We ran r2SCAN, quasi-harmonic to first order on tetragonal Ba4Zr3O10 [I4/mmm, tetragonal] and found that its Grüneisen γ (300 K, r²SCAN) is 1.32 and its r2SCAN thermal pressure coefficient at 300 K is 2.93 MPa/K.

When triclinic V2OF5 [P1, triclinic] is calculated with r2SCAN, quasi-harmonic to first order, the Grüneisen γ (300 K, r²SCAN) is 0.42 and the r2SCAN thermal pressure coefficient at 300 K is 1.11 MPa/K.